First-principles data

underdense amorphous InGaZnO4 of density 5.24 g/cm³, Ga atom (bonded to 4 O; 3.60 Å from the defect) at an O vacancy (charge +2; the missing O was bonded to 1 In, 1 Ga and 1 Zn; nearest metals In at 2.2 Å, Zn at 2.2 Å, Ga at 2.8 Å, Zn at 3.1 Å and In at 3.5 Å)
functional: LAK on r2SCAN geometries
remark: such values missed their lab check; a learned potential made the glass; includes a lasting rearrangement of the glass
gallium-71 quadrupolar coupling C_Q: 11.2 MHz

amorphous gallium zinc oxide with an atomic Ga:Zn ratio of 5:1, Ga atom (bonded to 5 O; 2.54 Å from the defect) at interstitial H (charge +1; as a hydroxyl; nearest metals Ga at 2.5 Å, Ga at 2.5 Å, Zn at 2.6 Å, Zn at 2.9 Å and Ga at 3.1 Å)
functional: LAK on r2SCAN geometries
remark: such values missed their lab check; a learned potential made the glass
gallium-71 quadrupolar coupling C_Q: 10.0 MHz

amorphous indium gallium zinc oxide with an atomic ratio of In:Ga:Zn = 4:1:1, Ga atom (with a share of the trapped electrons; neighbours O at 1.90, 1.92 and 1.97 Å; nearest metal Ga at 2.80 Å; 1.55 Å from the defect) at an O vacancy (charge 0; the missing O was bonded to 2 In and 2 Ga; nearest metals Ga at 1.5 Å, Ga at 1.7 Å, In at 2.3 Å, In at 2.4 Å and Ga at 3.4 Å)
functional: LAK on r2SCAN geometries
remark: such values missed their lab check; a learned potential made the glass; the structure isn't a minimum in HSE06
gallium-71 quadrupolar coupling C_Q: 16.6 MHz
asymmetry parameter η of the electric field gradient tensor: 0.36

amorphous indium gallium zinc oxide with an atomic ratio of In:Ga:Zn = 3:1:2, Ga atom (bonded to 4 O at 1.84 to 1.88 Å) (the lower in coupling of 2 such), defect-free, quenched sample 4
functional: HSE06 on r2SCAN geometries
remark: such values missed their lab check; a learned potential made the glass
gallium-71 quadrupolar coupling C_Q: -14.7 MHz

amorphous In-Ga-Zn oxide (In:Ga:Zn = 1:4:1), Ga atom (bonded to 5 O; 3.46 Å from the defect) at an O vacancy holding one H (charge -1; as H on metal; the missing O was bonded to 1 In and 2 Ga; nearest metals Ga at 1.7 Å, In at 1.8 Å, Ga at 2.3 Å, Ga at 3.2 Å and Ga at 3.3 Å)
functional: r²SCAN
remark: such values missed their lab check; a learned potential made the glass; metals trap two of the electrons, and in HSE06 such forms are almost never as stable as charge +1
gallium-71 quadrupolar coupling C_Q: -17.9 MHz
asymmetry parameter η of the electric field gradient tensor: 0.45

amorphous indium gallium zinc oxide with an atomic ratio of In:Ga:Zn = 1:3:2, Ga atom (bonded to 4 O; 3.96 Å from the defect) at an O vacancy holding one H (charge -1; as H on metal; the missing O was bonded to 1 In, 1 Ga and 2 Zn; nearest metals Ga at 1.5 Å, Zn at 1.9 Å, Zn at 2.6 Å, In at 2.7 Å and Ga at 3.6 Å)
functional: LAK on r2SCAN geometries
remark: such values missed their lab check; a learned potential made the glass; it may ionize in a larger cell; metals trap two of the electrons, and in HSE06 such forms are almost never as stable as charge +1; the sign means little, as η is near 1
gallium-71 quadrupolar coupling C_Q: 10.9 MHz

amorphous indium gallium zinc oxide with an atomic ratio of In:Ga:Zn = 4:2:3, Ga atom (bonded to 4 O at 1.83 to 1.88 Å), defect-free, quenched sample 3
functional: r2SCAN with semicore states
remark: such values missed their lab check; a learned potential made the glass
gallium-71 quadrupolar coupling C_Q: -13.6 MHz

amorphous Ga2O3, Ga atom (bonded to 4 O; 3.13 Å from the defect) at an O vacancy (charge 0; the missing O was bonded to 3 Ga; nearest metals Ga at 1.1 Å, Ga at 1.7 Å, Ga at 2.6 Å, Ga at 3.1 Å and Ga at 3.5 Å)
functional: LAK on r2SCAN geometries
remark: such values missed their lab check; a learned potential made the glass
gallium-71 quadrupolar coupling C_Q: -12.8 MHz

amorphous indium gallium zinc oxide with an atomic ratio of In:Ga:Zn = 1:2:1, Ga atom (bonded to 4 O at 1.84 to 1.90 Å), defect-free, quenched sample 3
functional: HSE06 on r2SCAN geometries
remark: such values missed their lab check; a learned potential made the glass
gallium-71 quadrupolar coupling C_Q: 19.1 MHz

amorphous indium gallium oxide with an atomic In:Ga ratio of 1:5, Ga atom (bonded to 4 O at 1.82 to 1.88 Å) (the 2nd highest in coupling of 3 such), defect-free, quenched sample 1
functional: LAK on r2SCAN geometries
remark: such values missed their lab check; a learned potential made the glass
gallium-71 quadrupolar coupling C_Q: -13.5 MHz

amorphous indium gallium oxide with an atomic In:Ga ratio of 1:2, Ga atom (bonded to 5 O at 1.81 to 2.07 Å), defect-free, quenched sample 1
functional: r²SCAN
remark: such values missed their lab check; a learned potential made the glass
gallium-71 quadrupolar coupling C_Q: -11.8 MHz
asymmetry parameter η of the electric field gradient tensor: 0.28

amorphous In-Ga-Zn oxide (In:Ga:Zn = 3:1:1), Ga atom (bonded to 4 O; 3.21 Å from the defect) at an O vacancy (charge 0; the missing O was bonded to 2 In and 2 Zn; nearest metals In at 1.7 Å, Zn at 2.1 Å, In at 2.2 Å, Zn at 2.6 Å and Ga at 3.2 Å)
functional: r²SCAN
remark: such values missed their lab check; a learned potential made the glass; the sign means little, as η is near 1
gallium-71 quadrupolar coupling C_Q: 9.5 MHz
asymmetry parameter η of the electric field gradient tensor: 0.94